Task: estimate the DFT-HSE06 result for BeSb2Si [I-42d].
Answer: theoretical direct gap Eg^dir 1.33 eV and bandgap calculated with spin–orbit coupling (SOC) 0.73 eV

Q: What does DFT-r2SCAN give for a CIn3N3Si(010) slab [Pm]?
A: The E_vac − E_VBM is 4.3 eV.

Task: estimate the r2SCAN+rVV10 result for the (113) surface of Pr2MgSb4 [P-4m2].
Answer: surface formation energy 0.9 J/m2

Task: estimate the G0W0 with the Bethe-Salpeter equation (from r2SCAN) result for Sr2SiO4 [Pnma].
Answer: theoretical optical bandgap at the G0W0/BSE level 5.59 eV, lowest direct excitonic transition energy from G₀W₀ and the Bethe–Salpeter equation 5.67 eV and theoretical excitonic binding energy entering the optical bandgap 0.81 eV

Task: estimate the r2SCAN+rVV10 result for the (0001) surface of BaAg2S2 [P-3m1].
Answer: surface formation energy 0.6 J/m2

Q: What does DFT-r2SCAN give for the (100) surface of Mn4N3 [I4/mmm] (remark: on (100), next to Mn)?
A: The energy barrier for dissociating gaseous H2 on the surface (r²SCAN) is 0.535 eV, the adsorption energy ΔE_ads of H2 dissociated into neighboring fragments, calculated with r2SCAN is -0.04 eV and the ETS for H2 dissociation in r2SCAN is 0.54 eV.

Task: estimate the r2SCAN+rVV10 result for a MgSe5Zn4(210) slab [I-4].
Answer: E_vac − E_VBM 6.1 eV

Task: estimate the DFT-r2SCAN result for CuF5Hg [C2/m].
Answer: total magnetic moment per atom 0.0 μ_B/atom

Task: estimate the DFT-r2SCAN result for Co6YZr [R3m].
Answer: enthalpy of formation -0.1 eV/atom

Task: estimate the DFT-r2SCAN result for HgRh2S4 [Fd-3m].
Answer: mass density 6.67 g/cm³, energy above the lowest-energy combination of other phases -26 meV atom⁻¹ and crystal binding energy relative to isolated atoms 3.85 eV/atom

Task: estimate the DFT-r2SCAN result for AsCu3S3Se [Cm].
Answer: G-modulus 33 GPa and E 86 GPa

Q: What does DFT-HSE06 give for OSc2Se2 [C2/m]?
A: The total magnetic moment per atom is 0.0 μ_B/atom.

Task: estimate the DFT-r2SCAN result for TiCoRuAl [F-43m].
Answer: theoretical electronic band gap 0.1 eV

Task: estimate the DFT-r2SCAN result for S2SeZn3 [Imm2].
Answer: G-modulus 34 GPa and E 88 GPa

Task: estimate the r2SCAN+D4 result for Pt3GeC32S16F48 [P-1].
Answer: mass density 2.83 g/cm³ and energy above the lowest-energy combination of other phases 187 meV atom⁻¹

Q: What does DFT-r2SCAN give for a LuOSn(001) slab [P4/nmm]?
A: The surface formation energy is 1.2 J/m2.

Q: What does DFT-r2SCAN give for a hydrogen interstitial defect in BiGe5La8 [I-4]?
A: The binding energy (BE) of one additional H atom is 0.79 eV, the volume occupied by a single inserted H atom is 5.9 Å^3 and the change in the cell's net magnetic moment due to a single hydrogen interstitial is 0.00 Bohr magnetons.

Q: What does HSE06 with spin-orbit coupling where it matters, at 300 K give for O4SnSr2 [P42/ncm]?
A: The HSE06 electron DOS mass is 0.39 m_0.

Q: What does DFT-r2SCAN give for a beryllium interstitial defect in GeN2Zr3 [P63/mmc]?
A: The binding energy (BE) of one additional Be atom is -0.39 eV, the volume occupied by a single inserted Be atom is 5.1 Å^3 and the change in the cell's net magnetic moment due to a single beryllium interstitial is 0.00 Bohr magnetons.

Q: What does DFT-r2SCAN give for AsErSe [Pnma]?
A: The incompressibility is 83 GPa.

Q: What does r2SCAN+rVV10 give for Cl6Li2Te [P-31m]?
A: The enthalpy of formation is -1.4 eV/atom.

Task: estimate the the study of adsorption in HSE06 (starting from r2SCAN's structures) result for an ε-O5PV(010) slab [Cc] (slab: large).
Answer: adsorption energy E_ads of H2O calculated with the HSE06 hybrid functional -1.59 eV

Task: estimate the DFT-r2SCAN result for BGaMn [Cmmm].
Answer: incompressibility 124 GPa

Q: What does r2SCAN+rVV10 give for CCaFe [P4/nmm]?
A: The cell volume per atom is 16 Å3/atom.

Q: What does DFT-r2SCAN give for Ir5Ru3 [I-4m2]?
A: The degree of elongation of the equilibrium particle shape is 1, the Wulff shape flatness is 1.008, the average surface energy of the equilibrium crystal shape is 2.82 J/m2, the formation energy at a particle size of 5 nm is 0.283 eV/atom and the sphericity Ψ of the equilibrium particle shape is 0.92.

Task: estimate the r2SCAN+rVV10 result for the (001) surface of CaAl(HPO4)(PO4)·2H2O [P21] (another cut).
Answer: surface formation energy 0.6 J/m2

Q: What does DFT-HSE06 give for 9R-BaMnO3?
A: The theoretical electronic band gap is 3.7 eV.

Task: estimate the r2SCAN+rVV10 result for CdI2-type I2Mn.
Answer: largest local moment 4.54 Bohr magnetons, magnetization 0.00 T and energy advantage of parallel spin alignment over the best alternative arrangement -4 meV per magnetic atom
Experimentally, it has an ordered moment of 4.6 μB (trigonal, for Mn, 1.3 K).

Task: estimate the DFT-r2SCAN result for vacancy-ordered double perovskite Cs2SnBr6 [Fm-3m].
Answer: G-modulus 6 GPa and E 16 GPa

Task: estimate the DFT-r2SCAN result for Ca7Mo8O32Pb [I-4].
Answer: total magnetic moment per atom 0.0 μ_B/atom

Task: estimate the DFT-r2SCAN result for a CaGaZn2(210) slab [Pnma].
Answer: work function Φ 3.3 eV

Q: What does DFT-r2SCAN give for Bi7Pd8RhY8 [F-43m]?
A: The total magnetic moment per atom is 0.0 μ_B/atom.